Simulation summary

r²SCAN gives BaBe3O4 (space group P-62c) a B0 of 144 GPa. r2SCAN+rVV10 predicts that CuF4K (space group Pbcm) has a magnetization M of 0.00 Bohr magnetons per atom. GGA-PBE predicts that BRhW (space group Pnma) has a shear elastic modulus of 129 GPa and a tensile modulus of 341 GPa. r²SCAN gives CdO7SSe (space group P-1) a formation energy of -1.09 eV/atom.